Formula & Symmetry & Functional & Energy relative to the Imm2 order [meV/atom] \\
\hline
CdPb$_{2}$S$_{2}$Se & C2/m, #12 & DFT-HSE06 & -1.926 \\